{"formula": "cubic indium nitride", "case": "-1.6% biaxial strain in the (001) plane", "xc": "HSE06", "calculated band gap [eV]": 0.54, "measured": "unstrained InN (zincblende, F-43m): band gap 0.61 eV (direct)"}
{"formula": "Mg3BN3 (magnesium boron nitride)", "sg": "P4/mmm, tetragonal", "case": "-3% biaxial strain in the (001) plane", "xc": "AK13", "calculated band gap [eV]": 1.69}
{"formula": "Sc6TeS12", "sg": "R-3", "xc": "HSE03", "calculated band gap [eV]": 0.20}
{"formula": "Ca2Mg2AsS2Cl", "sg": "Imm2", "case": "on the lattice of Ca2Mg2AsSe2Cl", "xc": "HSE06", "calculated band gap [eV]": 2.30}
{"formula": "ordered HgS0.75Se0.25", "sg": "Pmn2_1, orthorhombic", "xc": "HSE06", "calculated band gap [eV]": 0.37}
{"formula": "ZrSn2S4Se2", "sg": "Cm, monoclinic", "case": "-0.75% biaxial strain in the (010) plane", "xc": "MN15-L", "calculated band gap [eV]": 1.02}
{"formula": "Sn2Ge2SSe3", "sg": "R3m, rhombohedral", "xc": "vdW-DF-cx", "calculated band gap [eV]": 0.22}
{"formula": "Al4C2SSe", "sg": "I-4, tetragonal", "case": "+3.6% shear strain between [100] and [001]", "xc": "r²SCAN+rVV10", "calculated band gap [eV]": 1.73}